{"compound": "Ta6Zn7", "space_group": "R-3m", "system": "(10-11) surface, 12.8 Å film", "method": "N12", "computed band gap Eg [eV]": 0.00}
{"compound": "Fe2Mn", "space_group": "P-3m1", "method": "MEAM (force field)", "elastic constant C44 [GPa]": 63.00, "Poisson's ratio (Hill)": 0.277, "longitudinal sound velocity vl (polycrystalline) [km s⁻¹]": 5.685, "transverse sound velocity vt of the polycrystalline aggregate [km s⁻¹]": 3.158, "θD from the mean sound velocity [K]": 458.5}
{"compound": "Cs2NaCrF6", "space_group": "Fm-3m", "system": "(110) surface, 12.2 Å film", "method": "PET-OMat-S (machine-learned potential)", "surface formation energy [J/m2]": 0.33}
{"compound": "Ag4Cu", "space_group": "P4/mmm", "system": "substitutional magnesium on the silver site (site 5 of 5), 6.25% Mg", "method": "HSE06", "remark": "doubtful: differences from other cells or methods may come from unequal k-meshes, smearings or other settings", "average DOS within approximately ±0.4 eV of the Fermi level [states/eV per atom]": 0.234}